First-principles data

The band of the C-H stretch of CH bonded to two C and N (2 modes per cell) at the reacting site after the step SiH3(NiPr2) → SiH3* + NiPr2* on adsorbate-free Mo(110) (1.1 nm² cell) was studied in r²SCAN+rVV10 (remark: not checked against measurements; the product may have lower forms), where its surface-normal component of the infrared intensity per cell equals 91 km/mol.
Within rev-vdW-DF2, outward S diffusion at Nb(110) (1.6 S atoms/nm², from its most stable site up to 2.15 Å deep to that on the surface) (remark: not checked against measurements; a host atom moved far off its site) is found to have an E_a (overall, without ZPE) of 0.21 eV, a ZPE correction to the activation energy of -0.02 eV and a ν_0(300 °C) of 8.1e+12 s⁻¹.